DFT results

Task: estimate the transition-state theory on r2SCAN+rVV10 result for the reaction Ru(EtCp)2 → Ru(EtCp)* + EtCp* (Ru(EtCp)2 = bis(ethylcyclopentadienyl)ruthenium) on bare amorphous HfO2 surface (supercell area 1.19 nm², p_gas = 10 Pa) (remark: this method missed its lab check on sticking probabilities; a lower path may exist; one patch of a glass that a learned potential made).
Answer: log10 of the rate constant of the reverse reaction in s⁻¹ at 250 °C -4.0